Simulation summary

- Rb2CoNi2S4 (Fmmm): DFT-r2SCAN highest spin moment of any atom 1.069 μ_B
- AgMnZrS4 (Imma): DFT-r2SCAN (remark: not the ground state) highest spin moment of any atom 3.945 μ_B
- orthorhombic AgCoF4 (Cmmm), (010) surface, d_slab = 3.6 Å: PBEsol+SOC (remark: not the ground state) highest spin moment of any atom 3.010 μ_B, maximum absolute m_orb over all atomic sites 0.118 μ_B
- CrZn4, thin (110)-oriented layer, ~13 Å slab cut parallel to the {210} planes of the cubic parent structure: DFT-HSE06 (remark: doubtful: the result may have an error that comes from the set-up or the analysis) highest spin moment of any atom 3.854 μ_B
- MnSb2O6 (P-31m), (11-20) surface, 10.4 Å film: DFT-r2SCAN highest spin moment of any atom 4.435 μ_B
- monoclinic FeOBr (iron oxybromide) (P2/c), point defect Br_i^×, cell size N_atoms = 24: SOGGA11 (remark: doubtful) highest spin moment of any atom 3.629 μ_B
- Rb2MoCl4Br2 (I4/mmm): DFT-HSE06 highest spin moment of any atom 1.518 μ_B
- tetragonal KMoPO5Cl (P4/nmm), (100) surface, d_slab = 6.4 Å: DFT (LDA) highest spin moment of any atom 0.769 μ_B
- Fe4Pd2Pt3 (Fmm2): HISS (remark: doubtful: the cells may differ in a second way, such as a distortion that only some of them made, so their differences needn't come from the stated change) highest spin moment of any atom 3.439 μ_B
- fluorite americium dioxide: DFT-HSE06 highest spin moment of any atom 4.930 μ_B
- tetragonal NiAl2O4 (nickel aluminate) (I41/amd), point defect W_Ni, substitution level 1/4: DFT-PBEsol highest spin moment of any atom 1.247 μ_B
- monoclinic VNbO4 (C2/m), (110) surface, d_slab = 7.3 Å: r2SCAN+D3(BJ)-ATM highest spin moment of any atom 1.586 μ_B
- trigonal KFeMo2O8 (P-3m1), (10-10) surface, d_slab = 4.9 Å: DFT-PBEsol highest spin moment of any atom 1.043 μ_B
- BaOsF6 (R-3m): AK13 highest spin moment of any atom 1.757 μ_B
- double perovskite Sc2MnNiO6: DFT-PBEsol (remark: not the ground state) highest spin moment of any atom 2.573 μ_B
- Mn2ZrWO8 (Cmmm), (010) surface, 7.0 Å film: r2SCAN+rVV10 (remark: not the ground state) highest spin moment of any atom 3.441 μ_B
- cubic U3Sb4 (I-43d): MS-PBEl highest spin moment of any atom 1.955 μ_B [experiment: ordered moment = 1.72 μB (Th3P4 type, for U, U1-4 sites, net moment along [001])]
- triclinic K6CuSi2O8 (P-1): vdW-DF-C09 highest spin moment of any atom 0.487 μ_B
- brannerite-type UTi2O6, (110) surface, d_slab = 3.4 Å: HISS highest spin moment of any atom 1.622 μ_B
- Mg2Sc2MnS6, (110) film, about 10 Å thick (on the ordered crystal's own axes): DFT-r2SCAN highest spin moment of any atom 4.395 μ_B
- cubic TaMn4Zn (F-43m): SCAN+rVV10 (remark: doubtful) highest spin moment of any atom 0.915 μ_B
- trigonal RbCrVCl6 (P312), (11-20) surface, d_slab = 9.3 Å: DFT-PBEsol highest spin moment of any atom 3.108 μ_B
- monoclinic LuWO4 (P2/c), point defect Re_W, substitution level 1/4: DFT-PBEsol (remark: doubtful: differences from other cells or methods may come from unequal k-meshes, smearings or other settings) highest spin moment of any atom 1.242 μ_B
- tetragonal Mn2GeSe4 (I-42m): DFT-r2SCAN (remark: not the ground state) highest spin moment of any atom 4.420 μ_B
- NaTiS2 (sodium titanium disulfide), thin (11-20)-oriented layer, roughly 10 Å in thickness, outermost Na sites occupied by Li: DFT-PBEsol highest spin moment of any atom 0.252 μ_B
- double perovskite La2ZnIrO6, (010) surface, d_slab = 5.7 Å: HSE12s highest spin moment of any atom 0.558 μ_B
- monoclinic SrAgCrTe3 (P21/m), (010) surface, d_slab = 6.3 Å: r2SCAN+rVV10 highest spin moment of any atom 3.594 μ_B
- NaBiTi2O6 (R3), neutral Na vacancy, 40-atom cell: DFT-PBEsol highest spin moment of any atom 0.146 μ_B
- huntite-type EuAl3B4O12, point defect F_O (site 2 of 3), substitution level 1/24: HISS (remark: doubtful: the cell's symmetry or starting geometry may have kept it from a lower structure) highest spin moment of any atom 6.400 μ_B
- trigonal NaFeO6I (P312), (11-20) surface, d_slab = 5.0 Å: vdW-DF2 highest spin moment of any atom 1.462 μ_B
- rhombohedral HNiOF (R3m): PBEsol+U highest spin moment of any atom 1.753 μ_B
- orthorhombic SrNiF4 (Cmc21), (010) surface, d_slab = 7.2 Å: r2SCAN+rVV10 (remark: not the ground state) highest spin moment of any atom 1.754 μ_B